{"compound": "aminated (001) surface of monoclinic HfO₂ with bridging NH₂ and OH densities of 3.8 and 3.8 nm⁻², respectively", "system": "RuO4 adsorbed, 1.06 nm² supercell", "method": "transition-state theory on rev-vdW-DF2//r2SCAN+rVV10", "remark": "not checked against measurements; includes a rearrangement of the surface; the slab has a lower form", "Arrhenius activation energy of molecular desorption at 250 °C [eV]": 0.57, "log10[k_des,mol (s⁻¹)] at 150 °C": 10.4, "log10[k_des,mol (s⁻¹)] at 250 °C": 11.7, "log10[k_des,mol (s⁻¹)] at 350 °C": 12.6}
{"compound": "bare Ru(0001)", "system": "TiBr4 adsorbed on a full inhibitor layer of aniline (bound by aniline → C6H6N* + ½ H2; 1.9 per nm²), 1.57 nm² cell", "method": "transition-state theory on r2SCAN+rVV10", "remark": "not checked against measurements; with estimated vibrations", "Arrhenius activation energy of molecular desorption at 400 °C [eV]": 1.50, "log10 of the prefactor of molecular desorption in s⁻¹ at 400 °C": 17.5, "log10[k_des,mol (s⁻¹)] at 250 °C": 3.0, "log10[k_des,mol (s⁻¹)] at 400 °C": 6.3, "log10[k_des,mol (s⁻¹)] at 550 °C": 8.3}
{"compound": "TiN (100), bare", "system": "WOCl4 adsorbed on a full inhibitor layer of aniline (bound by aniline → C6H6N* + ½ H2; 4.5 per nm²), less one molecule per cell,, 1.78 nm² supercell", "method": "transition-state theory on rev-vdW-DF2//r2SCAN+rVV10", "remark": "not checked against measurements; with estimated vibrations", "Arrhenius activation energy of molecular desorption at 400 °C [eV]": 2.95, "log10[k_des,mol (s⁻¹)] at 250 °C": -9.7, "log10[k_des,mol (s⁻¹)] at 400 °C": -3.3, "log10[k_des,mol (s⁻¹)] at 550 °C": 0.7}